| Formula | Space group | System | Method | Theoretical band gap [eV] | experiment |
|---|---|---|---|---|---|
| CuAuS | Cmme | - | HSE06+D3 | 0.62 | - |
| Cr1 F6 K1 Nb1 | No. 119 | - | r²SCAN+U | 0.40 | - |
| Ba3 Cd5 Hg1 P6 | No. 157 | start: r²SCAN | GW (G0W0@r²SCAN) | 1.19 | - |
| Te6BrCl2 | Cm | - | r²SCAN+rVV10 | 0.78 | - |
| Li1 O6 Ta1 Te1 | No. 4 | - | r2SCAN | 3.24 | - |
| Cs1 F5 Hf1 | No. 83 | - | r2SCAN | 7.42 | - |
| Na5 O8 S1 V1 | No. 31 | - | DD-r²SCANH | 8.66 | - |
| Br3 Cs7 I8 Sn2 | No. 123 | - | HSE06 | 1.12 | - |
| defect chalcopyrite ZnGa₂S₄ | - | - | HSEsol | 3.53 | - |
| Au8 In1 Y1 | No. 6 | - | PBE | 0.00 | - |
| H1 Ni1 O2 | No. 31 | - | HSE06 | 0.27 | H1 Ni1 O2 (phase not stated): optical gap 1.75 eV (approximate, n-type, charged electrode material, optical absorption) |
| Ag2 Br1 Cl3 | No. 166 | - | DD-RSH-CAM with spin-orbit coupling | 2.74 | - |